amorphous SiO2 with 4.1 OH/nm², HfCl4 adsorbed on a full inhibitor layer of (3-aminopropyl)triethoxysilane (bound by APTES + H* → SiC7H18NO2* + C2H6O; 1.4 per nm²), less one molecule per cell,, 1.45 nm² of surface per supercell
functional: r2SCAN+rVV10
remark: one patch of a glass that a learned potential made; the slab has a lower form
closest Cl···H contact, Cl of the molecule to H of the surface: 2.13 Å
closest Hf···O contact, Hf of the molecule to O of the surface: 2.31 Å
smallest separation between an Hf atom of the molecule and an N atom of an inhibitor: 2.36 Å
z(Hf, precursor) − z(top heavy atom, undisturbed layer): -1.7 Å
sum of the Bader net atomic charges over the adsorbed molecule: -0.09 e